DFT results

Calculations on IrRu8 (space group I4/mmm) with optB88-vdW yield a N(E) within ~0.2 eV of EF of 1.062 states/eV per atom.

With rev-vdW-DF2, we obtain for Hf2NbS5Te (space group Cm) a N(E) within ~0.2 eV of EF of 0.408 states/eV per atom.